formula, symmetry, system, theory, remark, result
Sc2GaAl3N6, P4mm, "Co substituting for Al (site 3 of 3), 1 in 12", DFT (PBEsol), -, substitution energy E_sub 3.2 eV
Ag4 Cu1 Li1, Amm2, -, PET-MAD-S 1.6 (machine-learned potential), doubtful: the cell and its end members may not have kept one structure, formation energy referenced to the Amm2 phases of Ag5Cu and Li5Cu -59.01 meV/atom
(100) Mg1 Pd2 surface, Pnma, 10.9-Å-thick slab, r²SCAN+SOC, doubtful: it includes the strain energy of another functional's geometry, surface energy 1.5 J/m^2
Cd2 Se1 Te2 Zn1, Cm, "As-on-Se substitution (AsSe), site fraction 1/6", r2SCAN meta-GGA, -, substitution energy E_sub 1.9 eV